Calculated properties

When MgCdZn8Se10 (Pm) is calculated with DFT (PBEsol), the m$_{h}$* (harmonic average over directions) is 0.260 mₑ and the mixing energy relative to CdZn$_{4}$Se$_{5}$ and MgZn$_{4}$Se$_{5}$ in the Cm structure is -0.653 meV/atom.